Simulation summary

| Compound | Case | Method | Remark | Result |
|---|---|---|---|---|
| amorphous In-Zn-O with In:Zn = 5:1 | O atom (bonded to 4 In; 3.08 Å from the defect) at an O vacancy holding two H (charge +2; as one H on metal and a hydroxyl; the missing O was bonded to 2 In and 1 Zn; nearest metals Zn at 1.9 Å, In at 2.3 Å, In at 2.5 Å, Zn at 2.7 Å and In at 3.4 Å) | HSE06 on r2SCAN geometries | such values missed their lab check; a learned potential made the glass | oxygen-17 quadrupolar coupling C_Q 2.54 MHz |
| Ti diffusion along the (10-12)[1-210] symmetric tilt grain boundary in hcp Ru | - | r²SCAN | this method missed its lab check | total activation energy for diffusion along [1-210] 3.66 eV; total activation energy for diffusion along [10-1-1] 4.13 eV |